Simulation summary

Crystal & Space group & Case & Functional & Remark & Result \\
\hline
hexagonal AlN & P6_3mc, #186 & wurtzite structure, in shear on (11-22) along [-1-123], other stresses relaxed & RPBE & - & true (Cauchy) shear stress when sheared by 1.4% 1.78 GPa; true (Cauchy) shear stress when sheared by 3.5% 4.42 GPa; true (Cauchy) shear stress when sheared by 7% 8.64 GPa; true (Cauchy) shear stress when sheared by 10.5% 12.4 GPa; true (Cauchy) shear stress when sheared by 14% 15.5 GPa; true (Cauchy) shear stress when sheared by 17.5% 17.9 GPa \\
a-InGaZnO (In:Ga:Zn = 10:1:1) & - & O atom (neighbours Ga at 1.92 Å (which has 5 O), In at 2.15 Å (4 O), In at 2.16 Å (6 O), In at 2.31 Å (6 O); 2.29 Å from the defect) at an O vacancy holding one H (charge +1; as H on metal; the missing O was bonded to 3 In; nearest metals In at 1.9 Å, In at 2.2 Å, In at 2.8 Å, In at 3.3 Å and In at 3.6 Å) & r2SCAN ΔSCF & not checked against measurements; a learned potential made the glass; without the cell's charged background, about 0.2 eV higher per unit of positive charge & O 1s BE shift vs. mean O BE of the defect-free film 0.32 eV \\
a-InGaZnO (In:Ga:Zn = 2:1:1) & - & O atom (bonded to 1 In and 3 Ga; 2.83 Å from the defect) at an O vacancy (charge +2; the missing O was bonded to 2 Ga and 1 Zn; nearest metals Zn at 2.0 Å, Ga at 2.2 Å, Ga at 2.3 Å, Ga at 2.5 Å and Ga at 3.3 Å) & r2SCAN meta-GGA & such values missed their lab check; a learned potential made the glass; the sign means little, as η is near 1 & oxygen-17 quadrupolar coupling C_Q -2.81 MHz; electric field gradient asymmetry parameter 0.92 \\
β-N4Si3 & - & Ge replacing Si adjacent to an interstitial H atom, charge 0, spin 1/2, about Cs symmetry, nucleus: N with 2 Si at 1.72 to 1.73 Å and 1 Ge at 1.88 Å, 1.88 Å from the atom with the most spin, mean of 2 alike & r2SCAN on HSE06 geometries & this charge is never the stable one & quadrupolar coupling constant CQ for nitrogen-14 -2.34 MHz; site spin magnetisation (Voronoi-cell integration) 0.078 electrons \\
uncovered Ta(110) surface & - & etch step Cl2(g) → 2 Cl (each on 3 Ta) (Cl2 breaking its Cl-Cl bond), 1.23 nm² cell & rev-vdW-DF2//r2SCAN+rVV10 & not checked against measurements & energy of the product relative to the separated reactants -6.60 eV \\
amorphous oxide of In and Zn in the atomic ratio 1:1 & - & nearest metal to an H on metal at interstitial H (charge -1) & r2SCAN meta-GGA & such values missed their lab check, which had only other elements; a learned potential made the glass; some sites include a lasting rearrangement of the glass; most sites probably have a lower form & mean magnitude of the ¹¹⁵In quadrupolar coupling constant C_Q over 6 sites where that atom is In 266 MHz; minimum magnitude of the ¹¹⁵In quadrupolar coupling constant C_Q over 6 In sites 147 MHz; highest absolute value of C_Q(¹¹⁵In) across 6 sites occupied by indium 416 MHz; standard deviation (1σ) of the magnitude of the ¹¹⁵In quadrupolar coupling constant C_Q over 6 In sites 108 MHz \\
the reaction CH3NCHO* + O* → CH3NCO* + OH* on Cu(111) & - & - & rev-vdW-DF2 & not checked against measurements & reaction energy for separately adsorbed reactants and products 0.29 eV \\
wurtzite GaN & - & O replacing N adjacent to a Ga vacancy defect, charge +1, spin 3/2, about Cs symmetry, nucleus: N with 4 Ga at 1.94 to 1.96 Å, 2.98 Å from the atom with the most spin, mean of 2 alike & r2SCAN on HSE06 geometries & a state with opposed spins is lower; the ground state is unsure & quadrupolar coupling constant CQ for nitrogen-14 0.17 MHz; site spin magnetisation (Voronoi-cell integration) 0.051 electrons \\
hydroxylated anatase TiO2(001), with 4.7 terminal OH per nm² & - & C atom (in C9H21O6Ti; bonded to H, O and 2 C; one of 2 alike) of the adsorbed product of the step O-Ti(OiPr)3* + O3 → O-Ti(OiPr)2(OCMe2-OOOH)* (earlier: Ti(OiPr)4 binds at O-H and loses OiPr as iPrOH), coverage 0.78 per nm² & r2SCAN ΔSCF on r2SCAN+rVV10 geometries & its lab check passed, but had no case like this; the real surface's full reconstruction is left out; the product may have lower forms & EB(C 1s) (adsorbate-free surface E_vac = 0, calibrated to one experimental line) 291.29 eV \\
hydroxylated (101) surface of α-cristobalite SiO2, 4.9 OH nm⁻², all single silanols & - & reaction Hf-O-H* + Sn(NMe2)4 → Hf-O-Sn(NMe2)3* + HNMe2 (next cycle's ligand exchange; following O-H* + HfCl4 → O-HfCl3* + HCl and then O-HfCl3* + H2O → O-HfCl2(OH)* + HCl and then O-HfCl2(OH)* + H2O → O-HfCl(OH)2* + HCl and then O-HfCl(OH)2* + H2O → O-Hf(OH)3* + HCl; the grafted Hf is bonded to one O and one OH of the surface), 1.63 nm² cell & HSE06-D3(BJ)//r2SCAN+rVV10 & r2SCAN+rVV10 missed its lab check on barriers & Ea from the adsorbed state 0.09 eV; ETS relative to separated reactants -1.40 eV; reverse activation energy from the adsorbed products 0.76 eV; effective energy barrier including the desorption step (largest climb from any state to any later state) 1.14 eV \\
reaction SiH3F* → SiH3* + F* on Ru/Si-terminated CsCl-type RuSi(110) & - & - & rev-vdW-DF2 & not checked against measurements & reaction energy for separately adsorbed reactants and products 0.62 eV \\
elementary step (CH3)3CNH2* + * → (CH3)3CNH* + H* on W(110) & - & - & r2SCAN+rVV10//rev-vdW-DF2 & not checked against measurements & reaction energy for separately adsorbed reactants and products -1.02 eV \\
gas-phase reaction Mo(NEtMe)4 → Mo(NHMe)(NEtMe)3 + C2H4 & - & - & ωB97M-V//PBE0-D3(BJ) & not checked against measurements & ΔH_rxn at 298 K 88.4 kJ/mol; ΔG (298 K, 1 bar) 34 kJ/mol; ΔG (500 K, 1 bar) -3 kJ/mol; ΔG (700 K, 1 bar) -41 kJ/mol \\
Al substituting for Sc at the asymmetric 35.4° grain boundary (1 -4 1)/(-11 -4 5) (Σ27) in L12 Al3Sc & - & lowest arrangement found, 3.76 antisite atoms per nm² & RPBE & not checked against measurements & mean energy change per antisite atom on segregation from a substitutional site in bulk Al3Sc (negative if bound) -1.00 eV \\
solid In(C7H11N2)(Me)2 (C7H11N2 has SMILES CN(C)Cc1ccc[n-]1) & - & molecular crystal, space group P21/c, 4 formula units per primitive cell, hypothetical packing copied from the Al analogue & rev-vdW-DF2 & the real compound may be bridged, and far less volatile & mean bond length ⟨d(In–N)⟩ 2.285 Å; mean bond length ⟨d(In–C)⟩ 2.171 Å; closest intermolecular C···H contact 2.69 Å; shortest intermolecular hydrogen–hydrogen contact distance 2.22 Å; shortest intermolecular carbon–carbon contact distance 3.39 Å; closest intermolecular In···C contact 3.65 Å \\
cubic Dy2O3 & Ia-3, #206 & C replacing O & r2SCAN with HSE06 band edges & the host's gap may be too narrow; 4f levels left out & (0/2+) thermodynamic transition level above the valence band edge 2.97 eV; (0/2+) thermodynamic transition level below the conduction band edge 2.48 eV; (-/0) thermodynamic transition level above the valence band edge 3.43 eV; (-/0) thermodynamic transition level below the conduction band edge 2.02 eV; (2-/-) thermodynamic transition level above the valence band edge 4.18 eV; (2-/-) thermodynamic transition level below the conduction band edge 1.27 eV \\
O⁻ production by DEA to gas-phase COBr with CBr as the neutral fragment & - & - & PBE0-D3(BJ)//ωB97X-D3(BJ) & not checked against measurements & thermochemical reaction threshold ΔE(0 K) 6.21 eV \\
gaseous RhF2(OH)⁻ & - & anion of: difluoro(hydroxo)rhodium & ωB97M-V//ωB97X-D3(BJ) & - & multiplicity of the electronic ground state 2 \\
amorphous HfO2 with 6.7 OH groups/nm² & - & surface Hf atom (bonded to 6 O, and to O of the adsorbate; 3.3 Å below the adsorbate-free surface's top heavy atom; one of 2 alike) beside intact adsorbed hexafluoroacetylacetone (enol), coverage 0.84 per nm² & HSE06 ΔSCF on r2SCAN+rVV10 geometries & its lab check passed, but had no case like this; one small patch, and a learned potential made the glass; at best metastable, as a reacted form is lower; a bond of the surface opens; less sure for a transition metal in a compound & XPS chemical shift of Hf 4f7/2 from the substrate component 0.53 eV \\
amorphous InGaZnO4 & - & O atom (bonded to 2 In and 2 Ga; 2.99 Å from the defect) at an O vacancy holding two H (charge +2; as one H on metal and a hydroxyl; the missing O was bonded to 3 In and 1 Zn; nearest metals In at 2.0 Å, In at 2.3 Å, In at 2.4 Å, Zn at 2.4 Å and Zn at 3.0 Å) & r2SCAN meta-GGA & not checked against measurements; a learned potential made the glass; without the cell's charged background, about 0.2 eV higher per unit of positive charge; with the core hole its sign may differ & O 1s binding energy shift without final-state effects, relative to the O average in the defect-free film 0.24 eV; initial-state O 1s core-level shift (CLS) from the same atom's binding energy in the pristine structure 0.12 eV \\
reaction [Si(C6H6O7)(OH)3]⁻(aq) ⇌ [Si(C6H5O7)(OH)3]²⁻(aq) + H⁺(aq) & - & ligand, in any protonation state: citrate & ωB97M-V/C-PCM//B3LYP-D4 with no outer waters and a literature proton hydration energy & the same calculation in ωB97M-V/SMD missed its lab check & acid dissociation exponent at 25 °C 6.8 \\
O vacancy with 2 N in place of 2 O beside it near the interface of amorphous Al2O3 on amorphous InGa3Zn2O8 & - & 0.7 Å into the amorphous Al2O3 from interface 1 & TASK & one site in one model; a metastable level in HSE06; the glass itself may hold the carrier; includes a wider rearrangement of the stack; the same calculation in HSE06 missed its lab check & Fermi level above the amorphous InGa3Zn2O8 VBM at which charge states +2 and +1 have equal formation energy 0.59 eV; Fermi level above the amorphous InGa3Zn2O8 VBM at which charge states +1 and 0 have equal formation energy 0.96 eV \\
diamond cubic Si & Fd-3m & interstitial Re, charge 0, spin 1/2, about D2 symmetry, nucleus: Re with 10 Si at 2.45 to 2.73 Å, part of the defect and with the most spin & HSE06 hybrid DFT & sensitive to the k-mesh & site spin magnetisation (Voronoi-cell integration) 0.334 electrons; s contribution to the site's PAW-sphere spin magnetisation 0.004 electrons; p-orbital spin population in the atom's PAW sphere 0.003 electrons; d-projected spin magnetization within the atom's PAW sphere 0.319 electrons \\
a regular Si-Si bond with added 2 H near the interface of nitrided SiO2 on Si(001) & - & 1.2 Å into the Si from interface 1 & r2SCAN meta-GGA & one site in one model; one charge is only metastable; the same calculation in HSE06 missed its lab check & thermodynamic transition level ε(+2/0) relative to the Si valence band maximum -0.52 eV; thermodynamic transition level ε(+1/0) relative to the Si valence band maximum -1.37 eV \\